[r2SCAN] Co1 In1 La2 Y1 (space group P4/mmm): La 5d partial density of states at the Fermi level per eV per La atom = 0.80, La 4f partial density of states at the Fermi level per eV per La atom = 0.12, Y 4d partial density of states at the Fermi level per eV per Y atom = 0.82, Co 3d partial density of states at the Fermi level per eV per Co atom = 0.30, In 5s partial density of states at the Fermi level per eV per In atom = 0.013, In 5p partial density of states at the Fermi level per eV per In atom = 1.03
[r2SCAN+rVV10] C6H8N2O4S (space group P21/m): hole eff. mass (b direction) = 4.0 m_e, effective hole mass along a direction 6° from the a axis = 37 m_e
[r2SCAN] Ba3 In3 Pt1 Sn2 (space group P-62m): Ba 5d partial density of states at the Fermi level per eV per Ba atom = 0.44, Pt 5d partial density of states at the Fermi level per eV per Pt atom = 0.32, In 5s partial density of states at the Fermi level per eV per In atom = 0.12, In 5p partial density of states at the Fermi level per eV per In atom = 0.54, Sn 5s partial density of states at the Fermi level per eV per Sn atom = 0.031, Sn 5p partial density of states at the Fermi level per eV per Sn atom = 0.52
[r2SCAN] B4 Ca1 Ru1 (space group Cmmm): B–B nearest-neighbor distance = 1.71 Å, NN Ru–B separation = 2.29 Å, NN Ca–B separation = 2.64 Å
[r2SCAN] Au (gold) (space group I4/mmm): gold 5d occupation number per atom = 9.8, mean energy of the filled gold 5d states measured from the Fermi level = -4.28 eV
[HSE06] Cl2 F2 Pb1 Tl2 (space group I4/mmm): calculated min. direct gap = 3.66 eV, calculated band gap including spin-orbit coupling = 3.12 eV, calculated min. direct gap (incl. SOC) = 3.12 eV
[r2SCAN] As1 Ca1 Rh1 (space group P-62m): resistivity–mean free path product along the worst axis = 303 ×10⁻¹⁶ Ω m²
[r2SCAN] Al6 Pd1 Sc2 (space group P-3m1): volume = 17.6 Å³/atom
[r2SCAN] Pt1 Ru1 Ti1 (space group Amm2): formation energy = -0.72 eV atom⁻¹
[HSE06] F8 Sr2 Zr1 (space group I-42m): calculated energy band gap = 8.81 eV
[r2SCAN] Co2 Ir3 Rh4 (space group C2/m): abs(m_spin) on Co (SOC) = 2.07 Bohr magnetons
[r2SCAN] Ge3 P1 Ru4 Y2 (space group P4mm): compression modulus = 152 GPa
[r2SCAN+rVV10] S1 Se3 Sn2 (space group Pmn2_1): average electron effective mass = 0.36 m_e
[r2SCAN] Cu2 Mg1 Sc3 (space group P4/mmm): Cu quadrupolar coupling constant CQ (absolute value) = 1.68 MHz, highest nuclear quadrupole resonance frequency of copper = 0.841 MHz
[r2SCAN+U] KCaCrO4 (space group P21/m): average electron effective mass = 4.60 m_e
[r2SCAN+rVV10] Cs4 Se9 Sn3 Yb1 (space group R3): Sn-site Vzz = 9.19 ×10²¹ V/m², EFG asymmetry (Sn) = 0.88
[r2SCAN] Cu4 Ga1 Zn4 (space group I4/mmm): lightness in the CIE L*a*b* color space = 87, CIELAB a* = 3, b* (CIELAB color) = 3, chroma C* = 4
[HSE06] As4 Be1 Mg1 Si2 (space group I-4): calculated energy band gap = 1.79 eV
[r2SCAN] In1 Ru1 Y1 (space group P2_1/m): yttrium 4d occupation number per atom = 2.0, mean energy of the filled yttrium 4d states measured from the Fermi level = -2.16 eV, ruthenium 4d occupation number per atom = 7.6, mean energy of the filled ruthenium 4d states measured from the Fermi level = -1.64 eV, indium 5s occupation number per atom = 1.1, mean energy of the filled indium 5s states measured from the Fermi level = -6.18 eV
[r2SCAN] Ag1 Al1 Ga4 (space group C2/c): interband imaginary permittivity ε″ at 0.5 eV = 224, interband imaginary permittivity ε″ at 0.75 eV = 115, interband imaginary permittivity ε″ at 1 eV = 69, interband imaginary permittivity ε″ at 1.25 eV = 52, interband imaginary permittivity ε″ at 1.5 eV = 41, interband imaginary permittivity ε″ at 2 eV = 26
[r2SCAN] F1 La1 O4 Te1 (space group C2/m): density ρ = 4.46 g/cm³
[r2SCAN+rVV10] Na3 Np2 Pa1 Te6 (space group C2/m): resistivity–mean free path product along the worst axis = 165 ×10⁻¹⁶ Ω m², transport spin polarization = 100 %
[r2SCAN] CoB (cobalt monoboride) (space group I4_1/amd) (remark: metallic, and in good metals electrons carry most of the heat): electronic thermal conductivity from the Wiedemann–Franz law at 300 K = 15 W/m·K, bulk/shear modulus ratio = 1.90, longitudinal sound velocity vL = 8.35 km/s, speed of sound (transverse waves) = 4.64 km/s, mean sound velocity vm = 5.17 km/s, ΘD = 780 K, κL,min = 2.5 W/m·K; vs experimental value: CoB (Pnma): Debye temperature 696 K (calorimetric, low-temperature specific heat)
[r2SCAN with spin–orbit coupling] Rb2KRhH6 (space group Fm-3m): ΔSO = 0.21 eV, spin splitting of the valence band = 0.00 meV, linear spin-splitting coefficient for holes = 0.00 eV Å, conduction-band spin splitting Δc = 0.00 meV, SOC-induced spin-splitting parameter α (conduction band) = 0.00 eV Å
[r2SCAN] ZrPd2Pt5 (space group I4/mmm): C_abs/V of a small sphere in water (400–700 nm) = 13 μm²/μm³, C_abs/V of a small sphere in water (700–1350 nm) = 3.0 μm²/μm³
[r2SCAN+rVV10] Ag2 Se3 Sn1 (space group Cmc2_1): Se 4p-band center vs. VBM (occupied states) = -2.99 eV
[r2SCAN] Cu2 Pt1 Zn1 (space group P4/mmm): Zn quadrupolar coupling constant CQ (absolute value) = 12.7 MHz, highest nuclear quadrupole resonance frequency of zinc = 3.82 MHz
[r2SCAN] Al3 Mg1 Pd4 (space group P4/mmm): volume = 14.5 Å³/atom
[r2SCAN+U] Ac3 Ga2 Mn1 O9 (space group C2/m): volume = 12.4 Å³/atom
[r2SCAN] Ge1 H2 K3 N1 O3 (space group P-1): hydrostatic pressure coefficient of the energy gap = 140 meV/GPa, calculated slope of Eg versus the natural logarithm of volume = -4.61 eV, calculated volume deformation potential of the minimum direct band gap = -4.73 eV, incompressibility K = 33.0 GPa
[r2SCAN+rVV10] Ge1 Te1 Y2 (space group R-3m): N(EF) with SOC = 0.11 per eV per atom
[r2SCAN] MgPd2Al2 (space group P-3m1): R(450 nm) = 45 %, R(550 nm) = 48 %, R(633 nm) = 64 %, R(650 nm) = 65 %